Simulation summary

[r2SCAN] clinopyroxene ZnCaGe2O6 (space group C2/c, monoclinic): electronic permittivity by r2SCAN = 3.48
[r2SCAN] elpasolite cesium silver bismuth chloride: electronic permittivity by r2SCAN = 3.91
[r2SCAN] Rb2PdF6 (space group Fm-3m): electronic permittivity by r2SCAN = 2.27
[r2SCAN] double perovskite barium magnesium tungstate (space group Fm-3m, cubic): electronic permittivity by r2SCAN = 4.22
[r2SCAN] monoclinic Na9N3Cl8 (space group C2/m, monoclinic): electronic permittivity by r2SCAN = 2.40